Calculated properties

ZrGe2Si [Cmcm, #63] by r²SCAN → shear modulus 79 GPa, Young's modulus 192 GPa
LaAcAl2O6 [Fm-3m, #225] by r²SCAN → shear modulus 139 GPa, Young's modulus 341 GPa
LiSr2Mg2ScN4 [P21, #4] by r²SCAN → shear modulus 63 GPa, Young's modulus 155 GPa
CsLiZn12Al2 [Cm, #8] by r²SCAN+rVV10 → shear modulus 22 GPa, Young's modulus 60 GPa
Mo16Co16Ga15 [I-43m] by r²SCAN → shear modulus 74 GPa, Young's modulus 198 GPa
V2WRu [Fm-3m] by GGA-PBEsol → shear modulus 126 GPa, Young's modulus 327 GPa
CdBe4Te5 [C2, #5] by r²SCAN+rVV10 → shear modulus 33 GPa, Young's modulus 83 GPa
Ba8GeMo7O32 [P2] by r²SCAN+U → shear modulus 25 GPa, Young's modulus 66 GPa
Ir5PtBeZnAl4 [Imm2] by r²SCAN → shear modulus 125 GPa, Young's modulus 321 GPa
In2SiS3 [P-1, #2] by r²SCAN+rVV10 → shear modulus 9 GPa, Young's modulus 23 GPa
MgSnS2 [R-3m, #166] by r²SCAN+rVV10 → shear modulus 37 GPa, Young's modulus 94 GPa
Be2SnGeP4 [I-4, #82] by r²SCAN → shear modulus 62 GPa, Young's modulus 149 GPa
Ti24S25 [C2, #5] by r²SCAN → shear modulus 97 GPa, Young's modulus 235 GPa
Sc3Ni [Pnma] by r²SCAN → shear modulus 26 GPa, Young's modulus 69 GPa
(NH4)2C2O4·H2O [P21212] by r²SCAN+rVV10 → shear modulus 13 GPa, Young's modulus 34 GPa
Nb2Fe2CoSi [Cmcm, #63] by r²SCAN → shear modulus 106 GPa, Young's modulus 268 GPa
GaCl2 [Pnna, #52] by r²SCAN+rVV10 → shear modulus 7 GPa, Young's modulus 19 GPa
Mg3Mo7O24 [P21, #4] by r²SCAN+U → shear modulus 23 GPa, Young's modulus 52 GPa
CaRuO4 [Pbcn, #60] by r²SCAN → shear modulus 22 GPa, Young's modulus 61 GPa
YAl2 [Fd-3m, #227] by GGA-PBEsol → shear modulus 65 GPa, Young's modulus 156 GPa
NaCa14B5N15 [P4/m] by r²SCAN → shear modulus 28 GPa, Young's modulus 75 GPa
Pt7Te [Fm-3m, #225] by r²SCAN+rVV10 → shear modulus 25 GPa, Young's modulus 72 GPa
NaNpO3 [Pnma, #62] by r²SCAN → shear modulus 34 GPa, Young's modulus 89 GPa
LiAg3Ge2O6 [P63/mcm, #193] by r²SCAN → shear modulus 48 GPa, Young's modulus 130 GPa
ZrTe3 [P21/m] by r²SCAN+rVV10 → shear modulus 19 GPa, Young's modulus 48 GPa
SnV2CS2 [P-3m1, #164] by r²SCAN → shear modulus 43 GPa, Young's modulus 113 GPa
Cd14SnSe16 [Pma2] by r²SCAN+rVV10 → shear modulus 14 GPa, Young's modulus 38 GPa
La3Bi5O12 [P-1, #2] by r²SCAN+U → shear modulus 24 GPa, Young's modulus 62 GPa
BaSnAs2 [C2/c, #15] by r²SCAN → shear modulus 19 GPa, Young's modulus 49 GPa
CsLi2Zn10Al3 [P-62m, #189] by r²SCAN+rVV10 → shear modulus 17 GPa, Young's modulus 46 GPa
Ta4RhPt7 [C2, #5] by r²SCAN → shear modulus 111 GPa, Young's modulus 294 GPa
ThB2 [P6/mmm] by r²SCAN → shear modulus 144 GPa, Young's modulus 330 GPa